At the r2SCAN ΔSCF on r2SCAN+rVV10 geometries level, a surface Al atom (bonded to 5 O; 2.4 Å below the adsorbate-free surface's top heavy atom) beside intact adsorbed MeOH on bare amorphous Al2O3 (coverage 0.90 per nm²) (remark: one small patch, and a learned potential made the glass; at best metastable, as a reacted form is lower) shows a core-level Al 2p3/2 binding-energy shift (relative to the substrate's own line) of 0.28 eV, an initial-state part of the Al 2p3/2 shift (relative to the substrate's own line) of 0.14 eV and a final-state (screening) part of the Al 2p3/2 shift (relative to the substrate's own line) of 0.14 eV.
At the r2SCAN+rVV10 level, a CuInP2S6-type monolayer of AgGaP2Se6 (nonpolar reference, at the polar phase's lattice) (remark: not checked against measurements; it has no polar well) shows an energy relative to the polar form of 0.0 meV per 10-atom cell.
At the HSE06-D3(BJ)//r2SCAN+rVV10 level, the etch step (*Ge)2GeF2 + F(g) → (*Ge)GeF3 + *Ge• (F• breaking the Ge-Ge back bond; once the site has reacted with 1 F2) on Ge(111) covered by 1 ML F (one per top Ge atom) (cell area 1.25 nm²) (remark: not checked against measurements; an adsorbed atom starts beneath the surface; its electronic state is in doubt) shows a reaction energy (from the separated reactants to the product) of -3.04 eV.
According to rev-vdW-DF2, the reaction cyclo[CCCH2CH2CH(O)CCH2CH]* → cyclo[CCCH2CH2CH(O)CCHCH]* + H* on Ir(100) (remark: not checked against measurements) has a reaction energy (each species adsorbed separately) of -0.14 eV.
According to optB86b-vdW on r2SCAN geometries, vacancy-mediated migration of Ta in niobium carbide (NbC) (space group Fm-3m, no. 225) (substitutional on the Nb site, paired with a Nb vacancy, chemical potentials limited by the elemental phases or spontaneous vacancy formation, competing compounds neglected) (remark: the same calculation in r2SCAN missed its lab check; diffusion in real samples may be far faster) has an activation energy of diffusion with equilibrium vacancies (Nb-rich) of 8.80 eV and an activation energy of diffusion with equilibrium vacancies (C-rich) of 8.67 eV.
According to HSE06-D3(BJ)//r2SCAN+rVV10, the reaction Zr* + 4 F* + 4 HI(g) → ZrI4(g) + 4 HF(g) at the added Zr atom (originally bonded to 6 F) on β-ZrF4(100) bearing one additional ZrF4 unit (cell area 1.54 nm²) (remark: r2SCAN+rVV10 missed its lab check on which materials etch) has an overall reaction energy per atom removed of 2.37 eV.
At the ωB97M-V/SMD//B3LYP-D4 level, W-O bond breaking by Cl⁻(aq) in WO3 modeled as a WO2(OH)-OWO2OH cluster (extra explicit waters: 3, etchant: 1 M, path: new group binds to the metal first) (remark: this method missed its lab check; includes the metal's uptake of water; the metal may hold too few waters; forms with a further bridge, which can be much lower, were left out) shows a Gibbs energy of the reactant complex relative to the separated reactants (25 °C) of -43.4 kJ/mol, a Gibbs energy of the first transition state relative to the separated reactants (W-Cl forms, 25 °C) of -40.3 kJ/mol, a Gibbs energy of the intermediate relative to the separated reactants (with the bond whole and a new group other than water on the metal, 25 °C) of -51.0 kJ/mol and a Gibbs energy of the product complex relative to the separated reactants (25 °C) of -9.5 kJ/mol.
According to HSE06 ΔSCF on r2SCAN geometries, an In atom (with a share of the trapped electrons; neighbours O at 2.07, 2.08 and 2.32 Å; nearest metal In at 2.79 Å; 3.04 Å from the defect) at interstitial H (charge -1; as a hydroxyl; nearest metals Zn at 2.3 Å, Zn at 2.4 Å, In at 2.8 Å, Zn at 3.0 Å and In at 3.0 Å) in amorphous In-Zn-O with In:Zn = 1:2 (remark: not checked against measurements; a learned potential made the glass; it may ionize in a larger cell; metals trap two of the electrons, and in HSE06 such forms are almost never as stable as charge +1; without the cell's charged background, about 0.2 eV higher per unit of positive charge) has a core-level In 3d binding-energy shift (relative to its element's mean in the defect-free film) of -0.28 eV.
At the HSE06 level, Hf on Al's site next to Ti on Al's site in wurtzite AlN (space group P63mc) (in its lowest form at each charge) (remark: not checked against measurements) shows a relaxation volume (charge +1, Fermi level at the valence band top) of 12.1 Å³, a relaxation volume (charge +1, Fermi level at the conduction band bottom) of 19.1 Å³, a slope of the formation energy with tensile biaxial strain in the (001) plane (charge +1, Fermi level at the valence band top) of -268 meV/%, a slope of the formation energy with tensile strain under uniaxial stress along [100] (charge +1, Fermi level at the valence band top, minimum over orientations) of -109 meV/% and a slope of the formation energy with tensile strain under uniaxial stress along [100] (charge +1, Fermi level at the valence band top, maximum over orientations) of -88 meV/%.
At the HSE06 level, V_O near the Al2O3/GaAs(001) interface (Ga-terminated GaAs) (4.7 Å into the amorphous Al2O3 from interface 2, the lower cation-terminated (001) face of GaAs against Al2O3, at a site bonded to 4 Al) (remark: one site in one model) shows a net spin moment (charge state 0) of 0.00 μB and a shortest distance across the vacancy, Al-Al (charge state 0) of 2.64 Å.
According to ωB97M-V//r2SCAN+rVV10, the reaction Zr* + PEt3(g) → Zr(PEt3)* at a top Zr atom (originally bonded to 6 F; already out on the surface, 6.4 Å from its lattice site) on F-covered monoclinic ZrO2(-111), 18.0 F atoms/nm² (with surface reconstruction, 1.33 nm² surface cell) (remark: not checked against measurements; a state may be metastable; the surface has many rebuilt forms, and lower ones may exist; the surface is metastable, as it has a lower form) has a reaction energy of the ligand's uptake of -1.99 eV.
According to PBEsol ΔSCF on r2SCAN+rVV10 geometries, a surface N atom (bonded to H and 2 Si; 0.4 Å below the adsorbate-free surface's top heavy atom; one of 3 alike) beside reacted SiMe4 (split into C4H9Si (on Si) and 3 × H (on N)) on bare (0001) face of beta-Si3N4 (at a coverage of 0.67/nm²) (remark: its lab check passed, but had no case like this; the surface is metastable, as it has a lower form; other products may be lower) has a core-level N 1s binding energy (from the vacuum level of the adsorbate-free surface, calibrated to one measured line) of 403.30 eV and a core-level N 1s binding-energy shift (relative to the substrate's own line) of 0.49 eV.
At the r²SCAN level, an α-In2Se3-type monolayer of In2O3 (uniform polarization reversal at fixed lattice) (remark: not checked against measurements) shows a switching barrier of 0.44 meV per 5-atom cell.
At the r²SCAN level, a single He atom inserted into amorphous TaN (averaged over supercells, no ZPE correction) (remark: not checked against measurements; a learned potential made the glass) shows a solution energy at the most stable site (per atom, from He gas) of 0.70 eV.
At the B2GP-PLYP-D3(BJ)//ωB97X-D3(BJ) level, the gas-phase dissociative electron attachment e⁻ + MnCp(CO)2(CNMe) → MnCp(CO)2⁻ + CNMe (CNMe: methyl isocyanide) (remark: not checked against measurements; the double hybrid and the other functionals disagree; spin-contaminated) shows a thermochemical threshold energy at 0 K of 2.25 eV.
According to ωB97M-V/C-PCM//B3LYP-D4, the aqueous cleavage of the Ge-O bond of Ge(GeH3)(OH)2-OGeH3 (a cluster model of germanium's native oxide) by F⁻ (extra explicit waters: 3, etchant: 1 M, mechanism: associative) (remark: this method missed its lab check) has a Gibbs energy barrier at 25 °C (largest rise from the reactants or any minimum reached first) of 59.8 kJ/mol and a log10 of the Eyring rate per bond in s⁻¹ (25 °C, 1 mol/L of etchant) of 2.3.
At the HSE06-D3(BJ)//r2SCAN+rVV10 level, the ligand transfer F* + HCl → Cl* + HF, which hands Cl to a top Ca atom (originally bonded to 7 F) on (111)-oriented CaF2 surface (cell area 1.52 nm²) (remark: r2SCAN+rVV10 missed its lab check on barriers; a higher saddle may lie on the way) shows an activation barrier (from the adsorbed state) of 0.09 eV, a transition-state energy (relative to the separated reactants) of -0.38 eV and a reverse barrier (from the adsorbed products) of 0.34 eV.
At the RPBE on rescaled r2SCAN geometries level, interstitial O paired with Cu substituting for Ru in Ru-Al compound RuAl (space group Pm-3m, no. 221) (CsCl prototype, 108 atoms in the defect-free supercell) (remark: not checked against measurements; the interaction reaches far, so further shells and periodic images may matter) shows a binding energy (of the most stable configuration found, positive if they attract) of 0.135 eV.
At the r²SCAN level, an O atom (bonded to 1 In, 1 Ga and 1 Zn; 2.92 Å from the defect) at an O vacancy holding one H (charge -1; as H on metal; the missing O was bonded to 1 In, 1 Ga and 2 Zn; nearest metals Zn at 1.8 Å, Zn at 1.9 Å, Ga at 2.1 Å, In at 2.4 Å and In at 3.4 Å) in amorphous In-Ga-Zn oxide (In:Ga:Zn = 2:3:1) (remark: such values missed their lab check; a learned potential made the glass; metals trap two of the electrons, and in HSE06 such forms are almost never as stable as charge +1) shows a quadrupole coupling C_Q of ¹⁷O of 4.38 MHz and a field-gradient asymmetry η of 0.32.
At the r²SCAN level, gallium interstitial near the heterointerface of an amorphous Al2O3 film on amorphous InGa3Zn2O8 (1.8 Å into amorphous InGa3Zn2O8 from interface 1, bonded to 4 O at charge +3 and to 3 O + 1 Zn at charge +1) (remark: one site in one model; shallow levels aren't counted; includes a wider rearrangement of the stack; its depth differs with its charge) shows a stable charge across the gap of amorphous InGa3Zn2O8 of 3 e.
At the PBEsol on a learned potential's geometries level, a single O atom inserted into amorphous VN (begun with parallel moments, mean over cells) (remark: a learned potential made the glass; too high, as those sites weren't relaxed in DFT) shows a median energy of its other sites above the most stable of 3.06 eV.
According to r²SCAN, the V_O defect in ceria (CeO2) (charge state +2) (remark: such values missed their lab check, which had only other elements) has an initial-state Ce 3d binding-energy shift from the perfect crystal (mean over 4 atoms 2.5 Å from the defect's centre) of 0.13 eV and an initial-state Ce 3d binding-energy shift from the perfect crystal (mean over 8 atoms 4.5 Å from the defect's centre) of 0.29 eV.
At the DD-r2SCAN level, F on N's site next to Zn on Ga's site in wurtzite GaN (space group P63mc) (in its lowest form at each charge) (remark: not checked against measurements) shows a relaxation volume (charge -1, Fermi level at the valence band top) of 6.2 Å³, a relaxation volume (charge -1, Fermi level at the conduction band bottom) of 0.2 Å³, a slope of the formation energy with tensile biaxial strain in the (001) plane (charge -1, Fermi level at the valence band top) of -21 meV/%, a slope of the formation energy with tensile strain under uniaxial stress along [100] (charge -1, Fermi level at the valence band top, minimum over orientations) of -50 meV/% and a slope of the formation energy with tensile strain under uniaxial stress along [100] (charge -1, Fermi level at the valence band top, maximum over orientations) of 57 meV/%.
According to PBEsol on r2SCAN geometries, interstitial Rh in Ti (space group P63/mmc) (remark: not checked against measurements) has a solution energy (against bulk Rh) of 0.54 eV.
According to r2SCAN+rVV10//rev-vdW-DF2, the reaction Zr(Cp)* + H* → Zr* + CpH* on Al-terminated D023-ZrAl3(110) (remark: the same calculation in rev-vdW-DF2 missed its lab check; a lower minimum lies just before the saddle; only an estimate, as no saddle converged) has an activation barrier from the separately adsorbed reactants of 3.84 eV.
At the harmonic transition-state theory on RPBE//rev-vdW-DF2 level, the reaction Rh(EtCp)(cod)* → Rh(cyclo[CH2CH2CHCHCH2CHCHCH])(EtCp)* + H* on Rh(211) precovered with 7.9 NH per nm² (1.78 nm² cell, cod: 1,5-cyclooctadiene) (remark: any barrier to entering the layer is left out; may be too fast, as any rise to the separated fragments isn't counted) shows a log10 of the reaction probability per collision from the gas (300 °C, if the layer doesn't block it) of -22.8.
At the r²SCAN level, an O atom (bonded to 1 Ga and 3 Zn; 2.41 Å from the defect) at an O vacancy with one H 2.3 Å away (charge -1; as H on metal; the missing O was bonded to 2 Ga and 1 Zn; the metals nearest to the vacant site are Zn at 1.2 Å, Ga at 1.7 Å, Ga at 2.5 Å, Ga at 3.0 Å and Ga at 3.1 Å) in amorphous Ga-Zn-O with Ga:Zn = 2:1 (remark: such values missed their lab check; a learned potential made the glass; metals trap two of the electrons) shows a quadrupole coupling C_Q of ¹⁷O of -3.84 MHz and a field-gradient asymmetry η of 0.87.
At the HSE06 on r2SCAN geometries level, InGaZnO4 (space group R3m) doped with 1.4×10²¹ cm⁻³ Sc on 11.1% of the Ga sites (crystal with separate Ga and Zn layers, neutral dopants in a periodic supercell, undoped r2SCAN lattice parameters, without SOC) (remark: not checked against measurements) shows a band velocity relative to the undoped band's (corrected for the array's band folding, conduction band, at the level that one electron per dopant would reach) of 0.99, a spectral weight kept by the unfolded band (conduction band, at the level that one electron per dopant would reach) of 97 %, a share of the band on Sc (conduction band, at the level that one electron per dopant would reach) of 0.8 % and a share of the band on the replaced atom before doping (conduction band, at the level that one electron per dopant would reach) of 1.8 %.
According to transition-state theory with Eckart tunneling on PW6B95-D3(BJ)//ωB97X-D3(BJ), the gas-phase reaction Ti(NH2)2I2 + NH3 → Ti(NH2)3I + HI (remark: the same calculation in ωB97M-V missed its lab check on rates) has a log10 of the rate constant in cm³ molecule⁻¹ s⁻¹ (100 °C, high-pressure limit) of -21.6, a log10 of the rate constant in cm³ molecule⁻¹ s⁻¹ (200 °C, high-pressure limit) of -19.9, a log10 of the rate constant in cm³ molecule⁻¹ s⁻¹ (300 °C, high-pressure limit) of -18.7 and a log10 of the rate constant in cm³ molecule⁻¹ s⁻¹ (400 °C, high-pressure limit) of -17.9.
According to r²SCAN, the C vacancy at the 30° Shockley partial dislocation in C (space group Fd-3m, no. 227) (Burgers vector 1/6⟨112⟩, line along ⟨110⟩, glide plane (111), core structure: glide set, with its core atoms paired along the line, one defect per 10.1 Å of line) (remark: not checked against measurements) has a transition level above the bulk valence band (+1/0, at the core) of 0.40 eV, a transition level above the bulk valence band (0/-1, at the core) of 1.99 eV, a transition level above the bulk valence band (-1/-2, at the core) of 3.51 eV, a transition level above the bulk valence band (+1/0, in the bulk) of 0.39 eV, a transition level above the bulk valence band (0/-1, in the bulk) of 1.81 eV and a transition level above the bulk valence band (-1/-2, in the bulk) of 4.19 eV.
According to PBEsol ΔSCF on r2SCAN+rVV10 geometries, a C atom (bonded to N and 3 C) of intact adsorbed Ta(NtBu)(NEt2)3 on clean C54 TiSi2(001) surface (at a coverage of 0.64/nm²) (remark: its lab check passed, but had no case like this; the thin slab distorts; the surface is metastable, as it has a lower form; partly dissociated, with a bond stretched by over 18%; at best metastable, as a reacted form is lower; a bond of the surface opens) has a core-level C 1s binding energy (from the Fermi level, calibrated to one measured line) of 286.62 eV.
According to RPBE//rev-vdW-DF2, adsorbed HCOOH on Mo(321) with preadsorbed I at 5.4 atoms/nm² (A = 1.11 nm²) (remark: the same calculation in rev-vdW-DF2 missed its lab check on clean surfaces; the layer rearranges into a higher form than its reference, and a lower one may exist) has an adsorption energy (negative if bound) of 0.76 eV and a change in adsorption energy from the clean surface (positive if weaker) of 1.83 eV.